DFT results

We ran HSE06 on near-interface Zn_Hf in an a-HfO2/a-InGa3Zn2O8 stack (2.5 Å deep in the a-HfO2 layer measured from interface 2, bonded to 6 O) (remark: one site in one model; this method missed its lab check) and found that its isotropic O-17 hyperfine coupling of the atom with the most spin (charge state -1) is -53.1 MHz.